{"compound": "CsHgAl2Cl8 (cesium mercury aluminum chloride)", "space_group": "#148", "method": "r²SCAN+rVV10", "Hg atomic magnetic moment μ(Hg) [Bohr magnetons]": 0.42}